p(2×1)-O/Mo(110) (0.5 ML, threefold hollow), surface Mo atom (bonded to O and 10 Mo, and to 2 Si of the adsorbate; 1.0 Å below the adsorbate-free surface's top heavy atom) beside intact adsorbed Si2H6, areal coverage of 0.89 per square nanometer
functional: r2SCAN ΔSCF on r2SCAN+rVV10 geometries
remark: its lab check passed, but had no case like this; partly dissociated, with a bond stretched by over 18%
EB(Mo 3d5/2) (EF = 0, calibrated to one experimental line): 227.98 eV
ΔBE(Mo 3d5/2) vs. the substrate peak: 0.08 eV
Mo 3d5/2 XPS shift due to initial-state effects, measured from the substrate's own peak: 0.15 eV
Mo 3d5/2 final-state shift vs. the substrate line: -0.07 eV